Computed values

Within PBEsol with spin–orbit coupling, Pt5Ba (space group P6/mmm) is found to have a transition temperature Tc calculated with μ* set to 0.10 of 0.00 K and a transition temperature Tc calculated with μ* set to 0.16 of 0.00 K.

Within PBEsol with spin–orbit coupling, HfRhIrZn (space group F-43m) is found to have a transition temperature Tc calculated with μ* set to 0.10 of 0.00 K and a transition temperature Tc calculated with μ* set to 0.16 of 0.00 K.

CuNi2Ti (space group Pmmn) was studied in r2SCAN, where its transition temperature Tc calculated with μ* set to 0.10 equals 0.00 K and its transition temperature Tc calculated with μ* set to 0.16 equals 0.00 K.

Within PBEsol with spin–orbit coupling, Heusler SnNi2Sc (space group Fm-3m) is found to have a transition temperature Tc calculated with μ* set to 0.10 of 1.4 K and a transition temperature Tc calculated with μ* set to 0.16 of 0.41 K.

Within r2SCAN, In8Ag4Sr (space group I4/mmm) is found to have a transition temperature Tc calculated with μ* set to 0.10 of 1.3 K and a transition temperature Tc calculated with μ* set to 0.16 of 0.48 K.

Within r2SCAN, NiYGe3 (space group Cmmm) is found to have a transition temperature Tc calculated with μ* set to 0.10 of 0.90 K and a transition temperature Tc calculated with μ* set to 0.16 of 0.17 K.

Within r2SCAN, Hg3Zr (space group Pm-3m) is found to have a transition temperature Tc calculated with μ* set to 0.10 of 2.3 K and a transition temperature Tc calculated with μ* set to 0.16 of 1.1 K.

Within r2SCAN, In2Hg2Sr (space group I4/mmm) is found to have a transition temperature Tc calculated with μ* set to 0.10 of 1.4 K and a transition temperature Tc calculated with μ* set to 0.16 of 0.61 K.

Within PBEsol with spin–orbit coupling, Al2Pt5Y (space group I4/mmm) is found to have a transition temperature Tc calculated with μ* set to 0.10 of 0.00 K and a transition temperature Tc calculated with μ* set to 0.16 of 0.00 K.

Within r2SCAN, NiCaGe (space group P4/nmm) is found to have a transition temperature Tc calculated with μ* set to 0.10 of 1.8 K and a transition temperature Tc calculated with μ* set to 0.16 of 0.58 K.

Within r2SCAN, CoNb4Si (space group P4/mcc) is found to have a transition temperature Tc calculated with μ* set to 0.10 of 8.2 K and a transition temperature Tc calculated with μ* set to 0.16 of 4.5 K.

NiLuSi2 (space group Cmcm) was studied in r2SCAN, where its transition temperature Tc calculated with μ* set to 0.10 equals 0.65 K and its transition temperature Tc calculated with μ* set to 0.16 equals 0.00 K.